Simulation summary

Crystal & Symmetry & Functional & Remark & ΔE$_{mix}$ vs. I-42m Zr$_3$SiO$_8$ and I-42m Hf$_3$SiO$_8$ [meV atom⁻¹] \\
\hline
Hf2ZrSiO8 & I-4 & DFT (LDA) & doubtful: it includes the strain energy of another functional's geometry & -0.627 \\